r²SCAN run on hexagonal La2CI (P63/mmc, No. 194) finished: electrical resistivity of a square nanowire 8 nm wide at 300 K (r2SCAN) = 66.9 μΩ-cm
rev-vdW-DF2 run on monoclinic Pb2BiO2 (C2/m, No. 12) finished: density = 8.56 g/cc, formation energy with respect to competing phases = 34 meV per atom